Computed values

Crystal; Space group; Method; Remark; ΔEf^RPA [eV per atom]
Ti3TaN; Pm-3m; the RPA on formation and cohesion (on r2SCAN's orbitals); from hcp Ti; -0.71